Calculations on Pd2PtTe6 (R-3) with PET-MAD-S 1.6 (machine-learned potential) yield a bulk modulus of 41 GPa.
With BLYP, we obtain for epsilon-FeSi-type NiSi a density of states within about 0.2 eV of the Fermi level of 0.326 states/eV per atom.
With HSE06, we obtain for the (10-10) Zn6Pt3Sr2 surface (P-62m) (film 6.7 angstroms in thickness) a work function of 3.13 eV.
Calculations on a Na dopant on a Ti site in L12 Pd3Ti (1-in-8 replacement) with r²SCAN (remark: doubtful) yield a density of states within about 0.4 eV of the Fermi level of 0.344 states/eV per atom.
With OFR2, we obtain for SrMg4Zn (Pmma) a density of states within about 0.4 eV of the Fermi level of 0.493 states/eV per atom.
With r²SCAN, we obtain for Hf4PdCu (P4/mmm) a density of states within about 0.4 eV of the Fermi level of 0.636 states/eV per atom.
With r²SCAN, we obtain for AuHf6As2 (P-62m) a formation energy of -0.68 eV/atom.
Calculations on a Rh dopant on a Pt site in Pt2Si3 (P63/mmc) (6.25% Rh doping) with HSE06 yield a density of states within about 0.4 eV of the Fermi level of 0.231 states/eV per atom.
Calculations on Ca2MgAl3 (R-3m) with PBEsol yield a density of states within about 0.4 eV of the Fermi level of 0.561 states/eV per atom.
Calculations on the neutral N vacancy in SrBa4B3N6 (Im-3m) (28-atom supercell) with HSE06 yield a density of states within about 0.4 eV of the Fermi level of 0.303 states/eV per atom.
Calculations on the (100) surface of CaAuInGa (C2/m) (15.6 Å film) with HISS yield a calculated band gap of 0.00 eV.
Calculations on the (100) Ir2SrAs2 surface (I4/mmm) (film 4.0 angstroms in thickness) with PBEsol yield a surface energy of 1.07 J/m2.
With HSEsol, we obtain for a (100)-oriented slab of Tl2HSBr (ca. 12 Å thick, in the ordered crystal's own setting, outermost Tl sites occupied by In) a calculated smallest direct gap of 2.386 eV.
Calculations on the (11-20) ordered PbS0.5Te0.5 surface (R3m) (film 10.6 angstroms in thickness) with MACE-MPA-0 (machine-learned potential) yield a surface energy of 0.20 J/m2.
With rev-vdW-DF2, we obtain for SnPb4SSe4 (R3m) (remark: doubtful: it includes the strain energy of another functional's geometry) a formation energy of -0.58 eV/atom.
Calculations on the (110) Sn3Sr2O8 surface (C2/m) (film 16.7 angstroms in thickness) with SevenNet-l3i5 (machine-learned potential) yield a surface energy of 0.91 J/m2.